MgScPtRh (No. 216) was studied in DFT-LDA, where its volume per atom equals 15.3 Å^3/atom. Within DFT-LDA, GaSbNP (No. 156) is found to have a volume per atom of 18.5 Å^3/atom.